Calculated properties

Q: What does r2SCAN give for a freestanding sheet of Ni5GeS2 [I4/mmm, No. 139] (1 monolayer)?
A: The N(E) within ~0.2 eV of E_F is 0.617 states/eV per atom.

Q: What does r2SCAN+D3(BJ) give for a neutral S vacancy (site 2 of 3) in ZrSnS3Te [P3m1] (24-atom cell)?
A: The N(E) within ~0.4 eV of E_F is 0.165 states/eV per atom.

Q: What does rVV10 give for HfSSe [C2/m]?
A: The cell volume per atom is 24 Å³/atom.

Task: estimate the LDA result for a neutral La monovacancy in La2PtPd5 [Pbam, No. 55] (32-atom cell, chemical potentials of the pure elements) (remark: doubtful: it includes the strain energy of another functional's geometry).
Answer: formation energy E_f 6.4 eV

Q: What does HSE12s give for Sr6GeN2(010) surface [C2/m, No. 12] (10.5 Å slab)?
A: The calculated band gap is 0.0 eV.

Task: estimate the PBEsol result for Ta3Mo8 [C2/m, No. 12].
Answer: lowest q = 0 optical phonon frequency ν_opt (minus sign if imaginary) 132.4 cm⁻¹

Q: What does MACE-MPA-0 (machine-learned potential) give for Zr2Ti3Si4(010) surface [P2_1/c, No. 14] (13.5 Å slab)?
A: The surface energy is 2.3 J m⁻².

Q: What does r2SCAN+D3(BJ) give for a neutral P monovacancy (site 3 of 4) in In3Al3P4As2 [P3m1, No. 156] (36-atom cell, chemical potentials of the pure elements) (remark: doubtful: it includes the strain energy of another functional's geometry)?
A: The formation energy E_f is 4.1 eV.

Q: What does TM give for IrPt23Ag8 [P4/mmm, No. 123]?
A: The N(E) within ~0.4 eV of E_F is 0.866 states/eV per atom.

Task: estimate the MACE-MPA-0 (machine-learned potential) result for Si substituting for Ga (site 1 of 3) in Sr2Ir3PtGa4 [P-4m2] (1 in 16).
Answer: substitution energy -0.5 eV

Task: estimate the SevenNet-l3i5 (machine-learned potential) result for YAsO [Imm2, No. 44].
Answer: cell volume per atom 19 Å³/atom

Task: estimate the PET-MAD-S 1.6 (machine-learned potential) result for substitutional Pb on the Ga site in Zr5Co2Ga [I4/mcm, No. 140] (1 of 4 replaced) (remark: doubtful: it relaxed to a cell whose proportions differ from the given one's by over 8%).
Answer: substitution energy 0.3 eV

Q: What does PET-MAD-S 1.6 (machine-learned potential) give for Al substituting for In (next to 8 In, 2 La and 2 Y) in LaYIn6 [P4/mmm] (1 in 24)?
A: The substitution energy is 0.4 eV.

Q: What does r2SCAN give for Ca3Ag3PSb2 [P-62m, No. 189]?
A: The calculated band gap is 0.0 eV.

Q: What does HSE06 give for SrCaTi2O6(100) surface [I-42m, No. 121] (5.4 Å slab)?
A: The CBM depth below vacuum is 1.8 eV.

Task: estimate the optB88-vdW result for a neutral Pd-on-Sn antisite in Pd2AgSn [P4/mmm] (32-atom cell).
Answer: N(E) within ~0.4 eV of E_F 0.388 states/eV per atom

Task: estimate the PET-MAD-S 1.6 (machine-learned potential) result for Si5CGe4 [I-4].
Answer: cell volume per atom 18 Å³/atom

Task: estimate the r2SCAN result for substitutional Hf on the Zr site in Zr4RhGe [I422, No. 97] (1 of 16 replaced).
Answer: lattice parameter a 6.600 Å, lattice parameter c 5.449 Å, average of the 15 shortest interatomic distances from the doping site 3.228 Å and atomic volume change ΔΩ/Ω_0 -0.189 %

Task: estimate the r2SCAN result for substitutional O on the C site (site 2 of 5) in 15R-SiC (1 of 35 replaced).
Answer: substitution energy 0.7 eV

Task: estimate the HSE06 result for Ge substituting for Al (site 1 of 2) in Ga2AlAs3 [R3] (1 in 8).
Answer: calculated largest spacing between adjacent energy levels near the Fermi level 1.324 eV and calculated HOMO-LUMO gap 0.000 eV

Task: estimate the PBEsol+U result for KLi2VO4 [I-42m, No. 121] (remark: doubtful).
Answer: harmonic mean of the directional hole effective masses 2.872 m0

Task: estimate the PBEsol result for a (100) slab of LaAuInGa2 (t_film ≈ 9 Å, surface ∥ parent {100}_tet, Tl replacing the outermost Ga).
Answer: calculated band gap 0.0 eV

Q: What does LDA give for Ni3Sb2As2 [P2_1/c, No. 14]?
A: The N(E) within ~0.4 eV of E_F is 0.526 states/eV per atom.

Task: estimate the r2SCAN result for the (0001) surface of CoAl3 [P63/mmc] (15.0 Å film).
Answer: mean NN distance 2.421 Å, height difference between the highest and lowest nuclei in the film 13.69 Å and shortest interatomic distance d_min 2.376 Å

Q: What does LDA give for Co2Te2ClBr [Pmm2, No. 25] (remark: doubtful)?
A: The N(E) within ~0.4 eV of E_F is 1.196 states/eV per atom.

Q: What does HSE06 give for substitutional Gd on the Y site (site 1 of 2) in YSi3 [I4/mmm, No. 139] (1 of 8 replaced)?
A: The N(E) within ~0.4 eV of E_F is 0.298 states/eV per atom, the spin polarization near the Fermi level is 0.14 %, the total spin magnetic moment of the cell is 6.984 μB and the largest atomic spin magnetic moment is 7.064 μB.

Q: What does BEEF-vdW give for substitutional Y on the Zr site in Zr4PtGa [I422, No. 97] (1 of 16 replaced)?
A: The N(E) within ~0.4 eV of E_F is 1.148 states/eV per atom.

Q: What does HSE06+D3 give for a freestanding sheet of Cu2SnCl6 [R3, No. 146] (2L)?
A: The calculated band gap is 2.4 eV.

Q: What does PBEsol give for the (100) surface of Mn3Zn2Ga2 [C2/m] (4.5 Å film)?
A: The mean NN distance is 2.506 Å, the height difference between the highest and lowest nuclei in the film is 3.535 Å and the shortest interatomic distance d_min is 2.469 Å.

Q: What does r2SCAN give for substitutional Ca on the Ru site in RuAl2 [Fddd, No. 70] (1 of 8 replaced)?
A: The lattice parameter a is 4.805 Å, the b-axis length is 8.152 Å, the lattice parameter c is 8.896 Å, the average of the 10 shortest interatomic distances from the doping site is 2.812 Å and the atomic volume change ΔΩ/Ω_0 is 5.639 %.

Q: What does PET-OMat-S (machine-learned potential) give for substitutional Br on the S site (site 2 of 3) in wurtzite-stannite Cu2CdSiS4 (1 of 16 replaced)?
A: The substitution energy is 1.1 eV.

Q: What does rVV10 give for a neutral Ta-on-Mo antisite defect (site 2 of 2) in VMo2TaS8 [P3m1, No. 156] (36-atom supercell) (remark: doubtful)?
A: The N(E) within ~0.4 eV of E_F is 0.391 states/eV per atom, the spin polarization near the Fermi level is -12.30 % and the total spin magnetic moment of the cell is 2.745 μB.